Simulation summary

- Zn3InAl6 (P1): LDA (remark: doubtful: it includes the strain energy of another functional's geometry) enthalpy of mixing ΔH_mix from the C2/m end members Zn2Al3 and In2Al3 26.36 meV per atom